DFT results

Compound; Space group; Method; V/N [Å^3/atom]
Rb2BeTiSe4; Fddd; r²SCAN+rVV10; 29.5
TiPd₅Pt₆; Immm, No. 71; r²SCAN; 15.0
SrMg4Ge3; P4/mmm; r²SCAN; 22.6
Fe₂PaVO₈; I4̄m2, No. 119; r²SCAN+U; 12.0
BaMgGa₂Al; I4̄m2, No. 119; r²SCAN; 23.9
SrRhPdAl₅; Imm2, No. 44; r²SCAN; 18.8
Li2Si; R-3m; r²SCAN; 16.8
CaYSb; I4/mmm; r²SCAN+rVV10; 28.6
RbPuNbO6; C2; r²SCAN; 18.8
CsKTl₂F₄; P2/m, No. 10; r²SCAN; 22.4
Li2V2O3(PO4)2; P21212; r²SCAN; 12.9
RbScGeSe₃; P2₁/m, No. 11; r²SCAN+rVV10; 28.2
ScMoB2; Amm2; r²SCAN; 11.4
Zr3Rh4Al8; Fm-3m; r²SCAN; 15.8
BaSrZnS₃; Pnma, No. 62; r²SCAN+rVV10; 25.1
ScPdSn₂; P4/mmm, No. 123; r²SCAN; 20.2